Calculated properties

formula  symmetry  functional  formation energy [eV/atom]
tetragonal CeBaK2F8  I-4m2, tetragonal  r2SCAN meta-GGA  -3.8
tetragonal Pt2EuH6  P4/mmm, tetragonal  r2SCAN meta-GGA  -0.4
CsHgF4  C2/c  r2SCAN meta-GGA  -1.9
Ba2PdIrO6  C2/m  r2SCAN meta-GGA  -1.7
rhombohedral CeLa3Cs4Te8  R-3m, rhombohedral  r2SCAN+rVV10  -1.7
trigonal ScCu2GdO4  P-3m1, trigonal  r2SCAN meta-GGA  -2.5
tetragonal InPO3  P-42_1c, tetragonal  r2SCAN+rVV10  -1.9
YFe6Ga6  Immm  r2SCAN meta-GGA  -0.3
orthorhombic PtPd3Mn2  Cmmm, orthorhombic  r2SCAN meta-GGA  -0.5
tetragonal Pt9CoZr2  P4/mmm, tetragonal  r2SCAN meta-GGA  -0.8
orthorhombic InAg14Mg  Amm2, orthorhombic  r2SCAN meta-GGA  0.0
monoclinic FeCeCsS3  P2_1/m, monoclinic  r2SCAN+rVV10  -1.6
monoclinic Cu3(PO4)2·H2O  C2/c, monoclinic  r2SCAN+U  -1.6
hexagonal Rh12La2Si7  P-6, hexagonal  r2SCAN meta-GGA  -1.0
orthorhombic niobium triselenide (NbSe3)  Cmcm, orthorhombic  r2SCAN+rVV10  -0.8
Cs2SrNb6Cl18  R-3  r2SCAN+rVV10  -1.9
monoclinic C5H7ClNO4PZn  P2_1/c, monoclinic  r2SCAN+rVV10  -0.8
ScZr2As  Cmcm  r2SCAN meta-GGA  -0.8
trigonal K3HBr2  P-3m1, trigonal  r2SCAN+rVV10  -1.4
orthorhombic Ti2I3Cl3  Amm2, orthorhombic  r2SCAN+U+rVV10  -1.4
Mg2In4Ga  P1  r2SCAN meta-GGA  0.0
tetragonal NpLuO4  P4/mmm, tetragonal  r2SCAN meta-GGA  -3.6
CH5MnO4P  Pnma  r2SCAN+rVV10  -1.3
monoclinic SbO5As  C2/c, monoclinic  r2SCAN meta-GGA  -1.4
Tl8Se3Br2  C2/m  r2SCAN+rVV10  -0.5
tetragonal Ni9V2Ti  P4/mmm, tetragonal  r2SCAN meta-GGA  -0.2
Y2CoNiZn  Imm2  r2SCAN meta-GGA  -0.3
TaW  Imma  r2SCAN meta-GGA  -0.1
orthorhombic Al8Mg3La3  Immm, orthorhombic  r2SCAN meta-GGA  -0.4
cubic MnBa2PoO6  Fm-3m, cubic  r2SCAN+U  -2.3
Fe4Co3Ir  P4/mmm  r2SCAN meta-GGA  -0.2
tetragonal Rh4TbB4  P4_2/nmc, tetragonal  r2SCAN meta-GGA  -0.6